Computed values

According to r2SCAN, La3Au5Zn6 in Immm has an Au–Zn nearest-neighbor distance of 2.62 Å and a La–Zn nearest-neighbor distance of 3.14 Å. At the r2SCAN level, ScZr2Ru5Si2 in P4/mbm shows a Ru–Si nearest-neighbor distance of 2.33 Å, a Sc–Ru nearest-neighbor distance of 2.73 Å and a Zr–Si nearest-neighbor distance of 2.76 Å. According to r2SCAN+rVV10, Sr2Sc3Bi4 in P21/c has a Sc–Bi nearest-neighbor distance of 2.97 Å and a Sr–Bi nearest-neighbor distance of 3.20 Å. According to r2SCAN, Zn4Ga4Al in I4/mmm has a smallest zinc–zinc separation d_min of 2.72 Å, a smallest gallium–gallium separation d_min of 2.79 Å and a Ga–Al nearest-neighbor distance of 2.82 Å. According to r2SCAN, Ca2Ru3Ir2B4 in Fmmm has a Ru–B nearest-neighbor distance of 2.09 Å, an Ir–B nearest-neighbor distance of 2.19 Å and a Ca–B nearest-neighbor distance of 3.01 Å. At the r2SCAN level, Hf3Ni2Cu4 in P-62m shows a smallest copper–copper separation d_min of 2.41 Å, a Ni–Cu nearest-neighbor distance of 2.53 Å and a Hf–Ni nearest-neighbor distance of 2.63 Å. According to r2SCAN, LaIrSn3 in I4mm has an Ir–Sn nearest-neighbor distance of 2.54 Å and a La–Sn nearest-neighbor distance of 3.46 Å. At the r2SCAN level, La2Pd2GeP in P-6m2 shows a Pd–Ge nearest-neighbor distance of 2.49 Å, a Pd–P nearest-neighbor distance of 2.49 Å and a La–Pd nearest-neighbor distance of 3.20 Å. At the r2SCAN level, Sr2Pt4Ga3Sb in P-4m2 shows a Pt–Ga nearest-neighbor distance of 2.51 Å, a Pt–Sb nearest-neighbor distance of 2.63 Å and a Sr–Pt nearest-neighbor distance of 3.32 Å. At the r2SCAN+U level, Sr2Mn(OH)6 in P21/c shows an O–H nearest-neighbor distance of 0.97 Å, a Mn–O nearest-neighbor distance of 2.12 Å and a Sr–O nearest-neighbor distance of 2.52 Å. At the r2SCAN level, La2GaSn8 in P4/mmm shows a Ga–Sn nearest-neighbor distance of 3.08 Å, a smallest tin–tin separation d_min of 3.28 Å and a La–Sn nearest-neighbor distance of 3.30 Å. At the r2SCAN+rVV10 level, Cs2Hg6S7 in P4_2nm shows a Hg–S nearest-neighbor distance of 2.37 Å and a Cs–S nearest-neighbor distance of 3.50 Å. At the r2SCAN level, AcCdPO in P4/nmm shows an Ac–O nearest-neighbor distance of 2.48 Å and a Cd–P nearest-neighbor distance of 2.69 Å. According to r2SCAN+U, MnP4O12 in Pbcn has a P–O nearest-neighbor distance of 1.45 Å and a Mn–O nearest-neighbor distance of 1.85 Å. According to r2SCAN, Y2IrPd3In2 in P3m1 has an Ir–In nearest-neighbor distance of 2.72 Å, a Pd–In nearest-neighbor distance of 2.73 Å and an Y–Ir nearest-neighbor distance of 2.95 Å. According to r2SCAN, BaAlSi in Pnma has an Al–Si nearest-neighbor distance of 2.51 Å and a Ba–Si nearest-neighbor distance of 3.39 Å. At the r2SCAN level, Pb4VO5(BO3) in P2_1/c shows a B–O nearest-neighbor distance of 1.37 Å, a V–O nearest-neighbor distance of 1.70 Å and a Pb–O nearest-neighbor distance of 2.25 Å. At the r2SCAN+U level, MgSc2V2O8 in C2 shows a V–O nearest-neighbor distance of 1.84 Å, a Mg–O nearest-neighbor distance of 1.98 Å and a Sc–O nearest-neighbor distance of 2.03 Å. According to r2SCAN, Ni7GeSb2 in I4/mmm has a Ni–Ge nearest-neighbor distance of 2.47 Å, a smallest nickel–nickel separation d_min of 2.47 Å and a Ni–Sb nearest-neighbor distance of 2.54 Å. At the r2SCAN+rVV10 level, ZnSb2 in P21/c shows a Zn–Sb nearest-neighbor distance of 2.59 Å. At the r2SCAN level, CoZn7 in Fm-3m shows a Co–Zn nearest-neighbor distance of 2.66 Å and a smallest zinc–zinc separation d_min of 2.66 Å. According to r2SCAN+rVV10, Tl3YSb2S6 in C2/m has a Sb–S nearest-neighbor distance of 2.75 Å, an Y–S nearest-neighbor distance of 2.75 Å and a Tl–S nearest-neighbor distance of 3.18 Å. According to r2SCAN, Pa2Pu3ZrN6 in C2/m has a Zr–N nearest-neighbor distance of 2.33 Å, a Pa–N nearest-neighbor distance of 2.37 Å and a Pu–N nearest-neighbor distance of 2.52 Å. According to r2SCAN, NbW3Mo8 in Cmmm has a smallest molybdenum–molybdenum separation d_min of 2.72 Å, a W–Mo nearest-neighbor distance of 2.72 Å and a Nb–Mo nearest-neighbor distance of 2.75 Å. According to r2SCAN+rVV10, La4Y3ScSe8 in R-3m has a Sc–Se nearest-neighbor distance of 2.79 Å, an Y–Se nearest-neighbor distance of 2.86 Å and a La–Se nearest-neighbor distance of 3.02 Å. At the r2SCAN+rVV10 level, SrGdCuTe3 in Cmcm shows a Cu–Te nearest-neighbor distance of 2.63 Å, a Gd–Te nearest-neighbor distance of 3.06 Å and a Sr–Te nearest-neighbor distance of 3.33 Å. At the r2SCAN+U level, MgMn2O4 in P21 shows a Mn–O nearest-neighbor distance of 1.90 Å and a Mg–O nearest-neighbor distance of 2.03 Å. At the r2SCAN level, BaCeO3 in Pm-3m shows a Ce–O nearest-neighbor distance of 2.22 Å and a Ba–O nearest-neighbor distance of 3.14 Å. According to r2SCAN, NiPdAgIn in F-43m has a Ni–Ag nearest-neighbor distance of 2.72 Å, a Ni–In nearest-neighbor distance of 2.72 Å and a Pd–Ag nearest-neighbor distance of 2.72 Å. According to r2SCAN+rVV10, Sn2I3Br in P-3m1 has a Sn–Br nearest-neighbor distance of 3.01 Å and a Sn–I nearest-neighbor distance of 3.18 Å. At the r2SCAN level, Y4Ir2In5 in P2/m shows an Y–Ir nearest-neighbor distance of 2.78 Å, an Ir–In nearest-neighbor distance of 2.86 Å and a smallest indium–indium separation d_min of 2.97 Å. At the r2SCAN+rVV10 level, ZrOTe in P4/nmm shows a Zr–O nearest-neighbor distance of 2.18 Å and a Zr–Te nearest-neighbor distance of 3.07 Å.